Simulation summary

## CdHgZn2Te4 (I-4)
LDA results
speed of sound (shear waves, polycrystal): 1.648 km/s
Debye temperature derived from elastic moduli: 176.5 K

## Pt3Cu2 (P-3m1), Zn substituting for Cu, 1 in 14
r²SCAN+SOC results
remark: doubtful: it includes the strain energy of another functional's geometry
substitution energy: -0.86 eV

## SnIr2U2 (#127), neutral Sn vacancy, simulation box of 30 atoms
HSE06 results
electronic DOS in a window of about ±0.4 eV centered on the Fermi energy: 0.542 states/eV per atom
spin polarization near EF: 17.01 %
largest on-site spin moment: 1.880 Bohr magnetons

## ZnHg2Te3 (#156), Sb-on-Hg substitution (site 1 of 2), 1 in every 8 substituted
HSE06 results
computed maximum bandgap in the neighbourhood of the Fermi energy: 0.502 eV
computed electronic gap between occupied and empty levels: 0.000 eV